First-principles data

| Compound | System | Theory | Remark | Initial-state O 1s binding-energy shift (relative to its element's mean in the defect-free film) [eV] | Initial-state O 1s binding-energy shift (relative to the same atom without the defect) [eV] |
|---|---|---|---|---|---|
| am-InGaZnO4 | O atom (bonded to 1 In and 3 Zn; 2.53 Å from the defect) at an O vacancy holding one H (charge -1; as H on metal; the missing O was bonded to 2 In, 1 Ga and 1 Zn; nearest metals In at 2.1 Å, Ga at 2.1 Å, Zn at 2.2 Å, In at 2.3 Å and Zn at 3.3 Å) | DFT-r2SCAN | not checked against measurements; a learned potential made the glass; it may ionize in a larger cell; metals trap two of the electrons, and in HSE06 such forms are almost never as stable as charge +1; without the cell's charged background, about 0.2 eV higher per unit of positive charge; with the core hole its sign may differ | 0.22 | 0.28 |